Cs2Nb2I3Br3 (Amm2), Se substituting for I (5-fold site), 1 in 9 | r2SCAN (remark: doubtful: it includes the strain energy of another functional's geometry) | energy of substitution 0.34 eV
LiCaSb (P4/nmm), Sn substituting for Sb, under +1% of biaxial strain in the (001) plane (on the ordered crystal's own axes), 1 in 8 | LDA (remark: doubtful: it includes the strain energy of another functional's geometry) | energy of substitution 1.42 eV